DFT results

With r2SCAN ΔSCF on r2SCAN+rVV10 geometries, we obtain for a C atom (bonded to H and 2 C; one of 4 alike) of intact adsorbed ScCp3 on OH-terminated α-cristobalite SiO₂(101) bearing 4.9 single Si–OH groups per square nanometer (adsorbed at an areal density of 0.61/nm²) (remark: its lab check passed, but had no case like this; partly dissociated, with a bond stretched by over 18%) a C 1s core ionization energy (relative to the vacuum level of the surface with no adsorbate, calibrated using one experimental peak) of 288.51 eV.